At the r2SCAN level, polar orthorhombic (Pca21) ZrO2 with In on 12.5% of the cation sites and Nb on 12.5% of the cation sites (stress-free, one quasi-random Zr24In4Nb4O64 cell, uniform polarization reversal with oxygen crossing the cation planes, through Pbcm) (remark: the same calculation in r2SCAN+rVV10 missed its lab check; real films switch at far lower fields) shows a theoretical intrinsic coercivity from the steepest slope of the polarization-reversal path, forward of 15.0 MV/cm and an ideal coercive field from the steepest point of the switching energy profile, backward of 13.6 MV/cm. At the r2SCAN level, (0001) cleavage of lanthanum oxide (space group P-3m1) (A-type structure, cut between atomic planes 1.79 Å apart, with O outermost on both sides) shows a traction at a rigid opening displacement of 0.15 Å of 9.16 GPa, a traction at a rigid opening displacement of 0.3 Å of 12.7 GPa, a traction at a rigid opening displacement of 0.45 Å of 13.4 GPa, a traction at a rigid opening displacement of 0.6 Å of 12.5 GPa, a traction at a rigid opening displacement of 0.8 Å of 10.6 GPa and a traction at a rigid opening displacement of 1.05 Å of 7.90 GPa. At the r2SCAN level, Co substituting for Al at the (110) antiphase boundary in ruthenium aluminide (space group Pm-3m) (shift vector 1/2[1-11], laterally offset from the ideal fault structure) (remark: this method probably overstates the magnetism) shows a magnetic moment of Co at the site nearest the fault plane of 2.08 Bohr magnetons and a magnetic moment of Co far from the fault of 2.12 Bohr magnetons. At the HSE06 level, Al on Si's site next to interstitial H in β-Si3N4 (space group P63/m) (charge -1, spin 1/2, about Cs symmetry, nucleus: N with 3 Si at 1.74 Å, 2.51 Å from the atom with the most spin) (remark: this charge is never the stable one) shows a principal component of A(¹⁴N) with the smallest absolute value of 2.16 MHz, a principal component of A(¹⁴N) with the second-largest magnitude of 2.18 MHz, a ¹⁴N hyperfine A-tensor eigenvalue with the largest absolute value of 8.91 MHz and a core contribution to A_iso(¹⁴N) of -2.01 MHz. At the r2SCAN+rVV10 level, a surface N atom (bonded to 3 H and Al; donating an H bond to F, donating 2 H bonds to N; level with the adsorbate-free surface's top heavy atom) beside reacted XeF2 (split into Xe (with no bond to the surface), F (with no bond to the surface) and F (on Al)) on AlN(0001) with 0.75 ML NH2 and 0.25 ML NH3 together capping every top Al atom (adsorbed at an areal density of 1.00/nm²) (remark: the slab has an unscreened polarization field; other products may be lower) shows a N-H bond length (min) of 1.02 Å, a largest bonded N–H distance of 1.04 Å, a d(N–Al) of 1.96 Å, a length of the hydrogen bond donated to fluorine, measured between H and the acceptor of 2.01 Å and a minimum hydrogen–acceptor distance in hydrogen bonds donated to nitrogen of 2.01 Å. At the HSE06 on r2SCAN geometries level, an In atom (neighbours O at 2.03, 2.12, 2.26 and 2.27 Å; H at 1.74 Å; nearest metal In at 3.15 Å; 1.74 Å from the defect) at an O vacancy holding two H (charge 0; as two H on metals; the missing O was bonded to 4 In; nearest metals In at 2.1 Å, In at 2.4 Å, In at 2.7 Å, In at 2.8 Å and In at 3.5 Å) in am-In2O3 (remark: such values missed their lab check, which had only other elements; a learned potential made the glass; includes a lasting rearrangement of the glass) shows a ¹¹⁵In C_Q of -489 MHz and an asymmetry parameter of the nuclear quadrupole interaction of 0.37. According to HSE06 on r2SCAN geometries, an O atom (bonded to 1 In and 2 Ga; 3.85 Å from the defect) at interstitial H (charge -1; as H on metal; nearest metals Zn at 1.6 Å, In at 2.1 Å, Zn at 2.8 Å, In at 3.0 Å and Ga at 3.3 Å) in am-InGaZnO4 (remark: such values missed their lab check; a learned potential made the glass; usually not the lowest form at this charge) has a ¹⁷O QCC (C_Q) of 5.22 MHz. At the PBEsol level, Hf on Mo's site at the 1/2⟨111⟩ screw dislocation in Mo (space group Im-3m) (Burgers vector 1/2⟨111⟩, line along ⟨111⟩, one defect per 8.1 Å of line) shows a Hf nearest-neighbour distance at the dislocation core of 2.7 Å, a q_Löwdin(Hf) at the dislocation core of -0.15 e, a distance from the dislocation core center to the most stable site of 2.9 Å and a percentage excess in Voronoi volume at its preferred site in the pristine core of 1.6 %.